DFT results

Formula & Case & Method & Remark & C 1s XPS binding energy referred to the vacuum level of the surface before adsorption and calibrated to a single measured peak [eV] \\
\hline
(101) face of alpha-cristobalite SiO$_2$ carrying 4.9 hydroxyls per square nanometre as single silanols & C atom (in C12H15HfS; bonded to 3 C and Hf; one of 2 alike) of the adsorbed product of the step O-Hf(MeCp)2(OMe)* + H2S → O-Hf(MeCp)2(SH)* + MeOH (earlier: Hf(MeCp)2Me(OMe) binds at O-H and loses Me as CH4), coverage 0.61 per nm² & r2SCAN ΔSCF on r2SCAN+rVV10 geometries & its lab check passed, but had no case like this; the product may have lower forms & 290.29 \\